Within GGA-PBE, NdVGe3 (P63/mmc) is found to have a volume of 19.1 Å³/atom.